Calculated properties

formula  case  theory  remark  induced OOP polarization at 1 MV/cm (dielectrically softer sense) [μC/cm²]  energy density ∫E dP on charging to 1 MV/cm in the softer of the two out-of-plane directions [J/cm³]
perovskite modification of PbTiO3  (110) film, 0% biaxial strain, space group P1, pseudocubic axes with a ≤ b, single domain, T = 0 K, constant strain  GGA-PBEsol  the same calculation in r2SCAN+rVV10 missed its lab check; the cell is polar, so this may be a frozen ferroelectric's response; r2SCAN+rVV10 missed a lab check of how strain shifts anatase's soft mode  8.92  4.63
RP Ca4Ti3O10  (001) film at +2% biaxial strain, space group Pc, the ideal Ruddlesden-Popper cell's axes a ≤ b, single domain at 0 K and fixed strain  GGA-PBEsol  the same calculation in r2SCAN+rVV10 missed its lab check; the Ruddlesden-Popper cell can't hold tilts that may lower it; the cell is polar, so this may be a frozen ferroelectric's response; r2SCAN+rVV10 missed a lab check of how strain shifts anatase's soft mode  2.67  1.34